DFT results

1. Si•(Si₂O) dangling bond near the SiO2/Si0.75Ge0.25(001) interface with the Si0.75Ge0.25 held to the Si in-plane lattice, 0.7 Å into the Si0.75Ge0.25 from interface 2, total charge +1, reaction: Si-H → H in one of that atom's back bonds: HISS (remark: one path at one site in one model; the same calculation in HSE06 missed its lab check) energy of the transition state relative to the neutral passivated site alone and a hole at the valence edge of Si0.75Ge0.25 1.94 eV